Computed values

formula, symmetry, system, theory, remark, result
VSn2TaTe7Se, "Pm, monoclinic", -, r2SCAN+D3(BJ), -, density 6.858 g/cm3; nearest-neighbor distance averaged over all atoms 2.718 Å; lattice constant a 7.261 Å; length of lattice vector b 3.766 Å; cell parameter along the c axis 12.77 Å; conventional-cell β 92.09 deg
HfTiGe, "I4/mmm, tetragonal", "(001)-oriented surface, 7.4 Å film", DFT (LDA), -, work function 3.6 eV
ordered CsRbAgP0.5As0.5, "Pm, monoclinic", -, Hartree-Fock, doubtful: it includes the strain energy of another functional's geometry, mixing energy relative to Cs4Ag2PAs and Rb4Ag2PAs in the Amm2 structure 1.223 meV atom⁻¹
L12 TiRh3, -, "(111)-oriented surface, 11.0 Å film", DFT (r2SCAN), -, surface formation energy 2.3 J/m^2